Computed values

r2SCAN meta-GGA gives V substituted at the Pd position in non-crystalline Pd₈₀Si₂₀ (averaged over sites) (remark: not checked against measurements; a learned potential made the glass; some hops differ from the host atom's; sites were chosen for an easy hop of the host's atom) an E_bind to an adjacent Pd vacancy (> 0 for attraction) of -0.09 eV.

r²SCAN-D4/SMD//B3LYP-D4 predicts that hydrolytic cleavage of the silicon–oxygen bond of the SiO₂ model compound SiF₃-OSi(OH)₃ by H₃O⁺ in aqueous acid (extra explicit waters: 4, etchant: 1 M, mechanism: associative) (remark: this method missed its lab check; probably too high, as the hydronium must stay beside the bond) has a relative Gibbs energy of the pre-reactive complex (25 °C, separated reactants as zero) of 18.5 kJ mol⁻¹, a ΔG_TS1 relative to the sum of the isolated reactants (Si–O bond making, T = 25 °C) of 33.7 kJ mol⁻¹, a Gibbs energy change from the separated reactants to the first intermediate (adduct) at 25 °C of 24.6 kJ mol⁻¹, a ΔG(separated reactants → adduct Int2) at 25 °C of 29.0 kJ mol⁻¹, a Gibbs free energy of TS3 (H transfer) relative to the separated reactants at 25 °C of 40.8 kJ mol⁻¹ and a ΔG(INT3, adduct) vs. separated reactants at 25 °C of 43.2 kJ mol⁻¹.

r²SCAN+rVV10//rev-vdW-DF2 gives the bond-breaking step CH₃CH₂OH* → CH₃CHOH* + H* on chlorine-precovered ruthenium (0001), 5.9 Cl nm⁻² (surface cell area 1.02 nm²) (remark: the same calculation in rev-vdW-DF2 missed its lab check on clean surfaces' barriers) an activation barrier relative to the adsorbed reactant of 0.96 eV, an Ea,rev (from separately adsorbed products) of 0.68 eV and a change in transition-state energy from the clean surface, with both energies relative to the gas of 0.19 eV.

RPBE//rev-vdW-DF2 predicts that the reaction Al(CH3)3* → Al(CH3)2* + CH3* on Al/Ni-terminated NiAl(110) precovered with 5.3 CH3 per nm² (0.94 nm² cell) (remark: the saddle has no imaginary mode on a rigid slab) has an Ea,rev (from separately adsorbed products) of 0.44 eV.

r2SCAN meta-GGA gives a Ga dangling bond (backed by two As and one O) near the interface of Al2O3 on cation-terminated In0.5Ga0.5As(001) (0.5 Å into the In0.5Ga0.5As from interface 1, the upper cation-terminated (001) face of In0.5Ga0.5As against Al2O3, total charge 0, reaction: Ga-H + H2O → Ga-OH + H2) (remark: one path at one site in one model; the products have a lower arrangement; not checked against measurements) a relative energy of the final state (zero = neutral passivated site alone + H₂O gas) of -0.39 eV.

DFT-LDA gives wurtzite AlN co-doped with Sr (4.17% of cation sites) and Hf (4.17% of cation sites) (zero pressure, single Al₄₄Sr₂Hf₂N₄₈ SQS realization, uniform (no nucleation or domain walls) switching through the layered hexagonal structure) (remark: not checked against measurements) an energy barrier to polarisation reversal, ΔEb of 199.9 meV per formula unit, an end-point energy difference of the switching path (final minus initial) at fixed dopant arrangement of 12.3 meV per formula unit and a Ps = ΔP/2 along the c axis of 129.3 μC/cm².

LC-ωPBE-D3(BJ)/SMD//B3LYP-D4 predicts that HF₂⁻ attack on a MoO₂(OH)-OMoO₂OH cluster representing MoO₃ with Mo–O bond rupture in aqueous medium (4 additional explicit water molecules, 1 M etchant, alternative to the lowest pathway found, incoming group binds to the metal first) (remark: this method missed its lab check; the metal has fewer neighbors than in many solids, so may react far more easily than its film; the metal may hold too few waters; ωB97M-V's barriers on metals are below measured ones; forms with a further bridge, which can be much lower, were left out) has a Gibbs energy of activation at 25 °C taken as the largest increase from the reactants or any preceding minimum of 27.1 kJ mol⁻¹.

HSE06 on r²SCAN geometries predicts that a Ga atom (bonded to 5 O; 2.27 Å from the defect) at interstitial H (charge -1; as a hydroxyl; nearest metals Ga at 2.3 Å, Ga at 2.4 Å, In at 2.6 Å, In at 2.8 Å and Ga at 3.0 Å) in non-crystalline In-Ga oxide of metal composition In:Ga = 2:1 (remark: such values missed their lab check; a learned potential made the glass; it may ionize in a larger cell; metals trap two of the electrons, and in HSE06 such forms are almost never as stable as charge +1; includes a lasting rearrangement of the glass) has a ⁷¹Ga NMR quadrupolar coupling parameter C_Q of 16.1 MHz.

r²SCAN+rVV10 gives the band of the torsion of CH3 bonded to N (mixed with the skeletal bend at Hf bonded to three N and O; 3 modes per cell) at the reacting site after the step O-H* + Hf(NMe2)4 → O-Hf(NMe2)3* + HNMe2 on β-phase Si₃N₄ (0001) surface with areal densities of 6.0 OH/nm² and 6.0 NH/nm² (cell area 1.5 nm²) (remark: such values missed their lab check in r2SCAN+rVV10; the product may have lower forms; less sure, as it couples to atoms that were held) an ω_harm (intensity-weighted mean) of 321 cm⁻¹.

r²SCAN+rVV10 predicts that the band of the O-H stretch of weakly hydrogen-bonded OH bonded to Si (the lower in wavenumber of 2 such; one mode per cell) at the reacting site before the step Al-O-H* + HfCl4 → Al-O-HfCl3* + HCl (earlier: AlMe3 monomer binds at O-H and loses Me as CH4, then H2O replaces the grafted group's Me with OH, releasing CH4 (twice)) on α-cristobalite SiO2(101) with 4.9 single silanols per nm² (1.6 nm² cell) (remark: such values missed their lab check in r2SCAN+rVV10) has a harmonic frequency of 3705 cm⁻¹ and a harmonic frequency with H replaced by D of 2699 cm⁻¹.

r2SCAN meta-GGA predicts that cobalt hopping between interstitial positions in C-type yttrium oxide (path: the lowest for long-range travel, charge +1) (remark: the supercell may bias an open shell's anisotropy; not checked against measurements) has a migration energy Em at ΔV/V0 = -1.5% (hydrostatic) of 1.125 eV, a migration energy Em at ΔV/V0 = +1.5% (hydrostatic) of 1.049 eV, an Em at -2% biaxial (001) in-plane strain, most favourable orientation of 1.074 eV, an Em at +2% biaxial (001) in-plane strain, most favourable orientation of 0.982 eV, an activation energy for migration in the most favorable orientation, uniaxially stressed along [110] to -1% strain of 1.047 eV and an activation energy for migration in the most favorable orientation, uniaxially stressed along [110] to +1% strain of 1.046 eV.

HSE06 hybrid DFT gives interstitial O near the interface of amorphous HfO2 on amorphous Al2O3 (0.9 Å into the amorphous HfO2 from interface 1, bonded to 1 Hf + 1 O at charge +2, bonded to 2 Al + 1 Hf at charge -2) (remark: one site in one model; includes a wider rearrangement of the stack; not converged with the cell's size; this method missed its lab check) a trap energy ET − EV for the +2/+1 transition, with respect to the a-HfO₂ valence band of 1.02 eV, a trap depth below the conduction band of amorphous HfO₂, +2/+1 transition of 4.54 eV, a trap energy ET − EV for the +2/+1 transition, with respect to the a-Al₂O₃ valence band of 1.17 eV, a trap depth below the conduction band of amorphous Al₂O₃, +2/+1 transition of 4.27 eV, a trap energy ET − EV for the +1/0 transition, with respect to the a-HfO₂ valence band of 1.64 eV and a trap depth below the conduction band of amorphous HfO₂, +1/0 transition of 3.91 eV.

ωB97M-V/SMD//B3LYP-D4 predicts that HF₂⁻ attack on a Hf(OH)₃-OHf(OH)₃ cluster representing HfO₂ with Hf–O bond rupture in aqueous medium (3 additional explicit H₂O, etchant at 1 mol L⁻¹, path starting with binding of the new group at the metal center) (remark: this method missed its lab check; the metal has fewer neighbors than in many solids, so may react far more easily than its film; the metal may hold too few waters; ωB97M-V's barriers on metals are below measured ones; forms with a further bridge, which can be much lower, were left out) has a Gibbs energy of activation at 25 °C taken as the largest increase from the reactants or any preceding minimum of 60.6 kJ mol⁻¹ and a log10 of the per-bond transition state theory rate in s⁻¹ at 25 °C in 1 M etchant of 2.2.

BEEF-vdW on rev-vdW-DF2 geometries predicts that an ordered monolayer of the thiol C12H10S (R-SH → RS* + ½ H2, R = biphenyl-4-yl) on clean tantalum (110) surface (remark: this kind of calculation missed its lab check; at one density or more, a packing with broken molecules is lower, so the layer may not last) has an energetically most favorable coverage on a per-molecule basis (out of 3.72, 4.35 and 5.21) of 3.72 molecules/nm².

r2SCAN meta-GGA gives an O atom (bonded to 1 In and 3 Zn; 3.04 Å from the defect) at an O vacancy holding one H (charge +1; as H on metal; the missing O was bonded to 1 In and 2 Zn; nearest metals Zn at 1.9 Å, Zn at 2.0 Å, In at 2.1 Å, In at 3.3 Å and Ga at 3.4 Å) in amorphous InGaZnO_x (In/Ga/Zn molar ratio 3/1/2) (remark: not checked against measurements; a learned potential made the glass; without the cell's charged background, about 0.2 eV higher per unit of positive charge; with the core hole its sign may differ) a ΔEB(O 1s, initial state) with respect to the pristine-film O average of -0.36 eV and a change in the atom's initial-state O 1s binding energy on introducing the defect of 0.17 eV.

rev-vdW-DF2 predicts that an ordered monolayer of the sulfonic acid C4H10O3S (R-SO3H → RSO3* + ½ H2, R = butyl) on clean (110) facet of RuAl (molecular coverage 3.99 nm⁻², 1 per periodic cell) (remark: this kind of calculation missed its lab check; r2SCAN+rVV10's magnetism here may be an artefact; such changes were mostly too negative) has a work function shift ΔΦ on coating of -0.66 eV.

r2SCAN meta-GGA predicts that an extra Ag atom in amorphous SiOₓ with x = 1.5 (charge +1, mean over cells' lowest sites) (remark: this method missed its lab check; the glass is a bond-switching model) has a minimum interatomic distance to Ag of 2.31 angstrom.

HISS gives a complex of strontium at the hafnium position and a missing oxygen atom (Sr_Hf–v_O) in m-hafnium oxide (O site type: 3 × Hf at mean 2.08 Å, spin polarization 0 μB at q = +2 and 1 μB at q = +1, metastable minimum used for q = +2) (remark: may be a broken-symmetry spin state; one charge is never the lowest (negative U); such values missed their lab check) an E(q = +1, Req of q = +2) − E(q = +1, Req of q = +1) of 1.63 eV.

HSE06 ΔSCF on r²SCAN geometries predicts that a hydroxyl's O at interstitial H (charge -1; with two electrons trapped on metals) in amorphous In-Ga oxide (In:Ga = 3:1) (remark: a learned potential made the glass; without the cell's charged background, about 0.2 eV higher per unit of positive charge; most sites may ionize in a larger cell; some sites aren't minima in HSE06; some sites include a lasting rearrangement of the glass; most sites are probably less stable than at charge +1) has a site-averaged oxygen 1s core-electron binding energy shift (ΔCEBE) for the 4 sites bonded to 1 indium and 1 gallium atoms, relative to the oxygen mean in the defect-free film of 0.68 eV.

r2SCAN meta-GGA predicts that an H atom (neighbours Ga at 1.51 Å (which has 3 O); nearest O at 2.24 and 2.64 Å) at an O vacancy with one H 4.0 Å away (charge -1; as H on metal; the missing O was bonded to 2 In and 1 Ga; the metals nearest to the vacant site are Zn at 1.7 Å, In at 2.0 Å, In at 2.5 Å, Zn at 3.0 Å and Ga at 3.5 Å) in a-InGaZnO₄ obtained at a quenching rate of 270 K ps⁻¹ (remark: such values missed their lab check, which had only other elements; a learned potential made the glass; it may ionize in a larger cell; metals trap two of the electrons, and in HSE06 such forms are almost never as stable as charge +1) has a C_Q (e²qQ/h) of ²H of 0.096 MHz and an electric-field-gradient (EFG) asymmetry η of 0.05.

r²SCAN+rVV10 + transition-state theory with a kT/h prefactor predicts that a regular Si-O bond near the interface of HfO2/nitrided SiO2 on Si(001) (1.4 Å into the amorphous SiO2 from interface 2, the first interface of SiO2 with HfO2, total charge 0, reaction: Si-O + H2 → Si-H + H-O) (remark: one path at one site in one model; an end point may not be fully relaxed; not checked against measurements) has a log10 of the ZPE-corrected reverse rate constant in s⁻¹ at 125 °C of 7.6 and a log10 of the ZPE-corrected reverse rate constant in s⁻¹ at 400 °C of 10.0.

PBEsol on HSE06 geometries predicts that lithium at the magnesium position (Li_Mg) in B1 magnesium oxide (charge 0, spin 1/2, about C4v symmetry, nucleus: Mg with 6 O at 2.01 to 2.21 Å, 2.21 Å from the atom with the most spin) (remark: HSE06, which gave the structure, may spread the hole too far) has a magnesium-25 quadrupole coupling constant eQV_zz/h of 1.71 MHz and a local spin population from Voronoi analysis of 0.003 electrons.

HSE06 on r²SCAN geometries predicts that an Co atom inserted into amorphous Nb₂O₅ (q = +1 e, Fermi level in mid-gap, arithmetic mean over the global-minimum sites of the cells) (remark: not checked against measurements; a learned potential made the glass; charge or spin leaves the guest in some cells; an electronic state is unsure) has an E_sol (ref. free Co atom) of -4.39 eV.

r²SCAN on HSE06 geometries gives a complex of beryllium at the boron position and carbon at the nitrogen position (Be_B–C_N) in h-boron nitride in P6₃/mmc (at the measured lattice, charge +1, spin 1/2, about Cs symmetry, nucleus: B with 3 N at 1.44 to 1.46 Å, 1.46 Å from the atom with the most spin, mean of 2 alike, the higher in isotropic coupling's size of 2 such) a ¹¹B quadrupolar coupling constant CQ of 3.81 MHz and a local spin population from Voronoi analysis of -0.002 electrons.